At the HSEsol level, the (110) surface of InCu3O2 in Cmce (6.9 Å film) shows an electron affinity of 4.02 eV.